DFT results

Calculations on interstitial H in amorphous In-Ga-Zn-O with an In:Ga:Zn atomic ratio of 1:3:6 (mean across sites) with HSE06 (relaxed in HSE06) + transition-state theory with r²SCAN prefactors (remark: a learned potential made the glass; not checked against measurements; only 15 of 32 sites gave a value; a larger cell would probably lower r2SCAN's barrier at most sites) yield a log₁₀ Γ (Γ in s⁻¹), minimum-barrier hop from metal-bonded H to hydroxyl, charge -1, T = 100 °C of -2.2, a log₁₀ Γ (Γ in s⁻¹), minimum-barrier hop from metal-bonded H to hydroxyl, charge -1, T = 250 °C of 2.1 and a log₁₀ Γ (Γ in s⁻¹), minimum-barrier hop from metal-bonded H to hydroxyl, charge -1, T = 400 °C of 4.6.